Simulation summary

DFT-HSE06 predicts that AuGeSb [P213] has an energy of formation of 0.0 eV/atom.

DFT-r2SCAN gives Cd4HgSeTe4 [I-4m2] an energy of formation of -0.5 eV/atom.

r2SCAN+SOC gives Mg5ZnSe2Te4 [P3m1] an energy of formation of -1.1 eV/atom.

MACE-MPA-0 (machine-learned potential) gives AlScZr2 [P4mm] an energy of formation of -0.2 eV/atom.